{"formula": "Re diffusion along a Σ9 symmetric tilt grain boundary in bcc Mo with (114) boundary plane and [1-10] tilt axis", "xc": "DFT-PBEsol", "remark": "the same calculation in r2SCAN missed its lab check", "Ea along [1-10], with any defect formation energy included [eV]": 2.62, "Ea along [22-1], with any defect formation energy included [eV]": 2.74, "change in diffusion activation energy from bulk to boundary (direction of lowest activation energy) [eV]": -1.70, "difference between grain-boundary and bulk activation energies plus segregation energy (lowest-barrier direction) [eV]": -2.23}
{"formula": "4H-SiC", "sg": "P63mc", "case": "Se on C's site, 4H polytype, charge +1, spin 1/2, on the hexagonal site of C, about Cs symmetry, nucleus: C with 4 Si at 1.85 to 1.89 Å, 4.4 Å from the atom with the most spin, mean of 3 alike", "xc": "hybrid DFT (HSE06)", "isotropic ¹³C hyperfine coupling constant [MHz]": 21.4, "¹³C anisotropic hyperfine parameter b (A∥ = a + 2b) [MHz]": 0.96, "net spin within the atom's Voronoi cell [electrons]": 0.011, "integrated s spin density inside the atomic PAW sphere [electrons]": 0.003, "p contribution to the site's PAW-sphere spin magnetisation [electrons]": 0.005}
{"formula": "vacuum-separated Hf0.5Zr0.5O2 (110) slab containing 4 cation planes and constructed from the nonpolar orthorhombic structure (space group Pbcn)", "case": "indexed on a 5.0 × 5.7 × 5.2 Å cell, Hf and Zr in alternate planes, with 3 H2O taken up on each face per 39 Å² cell", "xc": "r2SCAN+rVV10", "remark": "not checked against measurements; it may have no barrier to the lower form; some molecules are loosely bound and turn easily; sensitive to the arrangement of H; only metastable", "mean M–(μ_3-O) bond distance on the face with the lower vacuum energy level [Å]": 2.11, "mean Bader partial charge of O with cation coordination number 3 at the lower-vacuum-level termination [e]": -1.33, "average bond length of OH bonded to 1 cation on the surface with the lower vacuum level [Å]": 2.09, "mean Bader charge on OH coordinated to 1 cation on the lower-vacuum-level side [e]": -0.68, "mean bond distance of OH bridging 2 cations on the side with the lower vacuum level [Å]": 2.17, "average Bader charge q(OH) at sites with 2 nearest-neighbour cations on the face of lower vacuum level [e]": -0.70}
{"formula": "α-cristobalite SiO2(101) with 2.4 OSiMe3 and 2.4 OH per nm²", "case": "N atom (in a molecule with no bond to the surface; bonded to 2 C; accepting an H bond from O) of intact adsorbed imidazole, coverage 0.61 per nm²", "xc": "r2SCAN ΔSCF on r2SCAN+rVV10 geometries", "remark": "not checked against measurements; one of several forms of this termination", "core-level N 1s binding-energy shift (relative to N bonded to 2 C in gaseous imidazole) [eV]": -0.41, "initial-state part of the N 1s shift (relative to N bonded to 2 C in gaseous imidazole) [eV]": 0.67, "final-state (screening) part of the N 1s shift (relative to N bonded to 2 C in gaseous imidazole) [eV]": -1.08}